1. LiMgB (F-43m): DFT (PBEsol) net magnetic moment 0.00 μB per atom
2. IBrCl (P-1): rev-vdW-DF2 net magnetic moment 0.00 μB per atom
3. tin selenohypodiphosphate (Sn2P2Se6) (R-3): HSE06+D3 net magnetic moment 0.00 μB per atom
4. Tc4Rh3B2C2 (Fmmm): DFT (r2SCAN) net magnetic moment 0.00 μB per atom
5. ordered Na0.5Li0.5Hg (Fm-3m): DFT (r2SCAN) net magnetic moment 0.00 μB per atom
6. SrAs2 (P21/m): hybrid DFT (HSE06) net magnetic moment 0.00 μB per atom
7. Ba2PdBi4 (Amm2): DFT (r2SCAN) net magnetic moment 0.00 μB per atom
8. boron nitride (BN) (P63mc): optB86b-vdW net magnetic moment 0.00 μB per atom
9. RbSbSe2 (C2/c): r2SCAN+rVV10 net magnetic moment 0.00 μB per atom
10. PbGeBr2Cl2 (Pm): optB86b-vdW net magnetic moment 0.00 μB per atom
11. Ca2GaSi3 (P3m1): DFT (r2SCAN) net magnetic moment 0.00 μB per atom
12. Zn2Sb3I (C2/c): hybrid DFT (HSE06) net magnetic moment 0.00 μB per atom
13. AgGeI3 (P6322): r2SCAN+rVV10 net magnetic moment 0.00 μB per atom
14. Rb3HfAsS2 (Cm): DFT (PBE) net magnetic moment 0.00 μB per atom
15. Rb2PbO2 (P-1): r2SCAN+rVV10 net magnetic moment 0.00 μB per atom
16. BaCdSn (P-62m): DFT (r2SCAN) net magnetic moment 0.00 μB per atom